Computed values

We ran TASK on a regular As-As bond near the Al2O3/As-terminated GaAs(001) interface (1.0 Å into the GaAs from interface 1, the upper As-terminated (001) face of GaAs against Al2O3, at a site bonded to 1 As + 2 Ga) (remark: one site in one model; the same calculation in HSE06 missed its lab check) and found that its thermodynamic charge transition level ε(0/-1) referenced to the GaAs valence band maximum is 1.45 eV.